Simulation summary

CsAuS3 (space group C2/c) / PBEsol / heat of formation -0.51 eV per atom
Ba2NaAuO4 (space group P4/mmm) / PBEsol (remark: without LO-TO splitting) / top zone-centre optical mode 605 cm-1
MgBaSeS (space group Pmm2, #25) / vdW-DF3-opt1 / average volume per atom 26.6 A^3/atom
ZnPt₃CaSr (space group R3m, #160), uniaxially strained by +0.75% along [11̄00] / BEEF-vdW / average volume per atom 20.2 A^3/atom
CaPbF₆ (calcium hexafluoroplumbate) (space group Fm3̄m, #225), pressurized to 2 GPa / evGW0@PBEsol / calculated bandgap 7.99 eV
MgSe₂ (space group R3̄m, #166) / HSE06 / calculated lowest direct band-gap energy E_dir 0.962 eV
BiMgTlBr₆ (space group P312, #149) / HSE06+BSE / refractive index at 589 nm including excitonic effects 2.410
As₂ZrO₅ (space group Cmc2₁, #36) / PBEsol / lowest zone-center optical phonon frequency (negative if imaginary) 28.39 cm-1 / average ε∞ 4.364 / static refractive index n(0) averaged over directions 2.089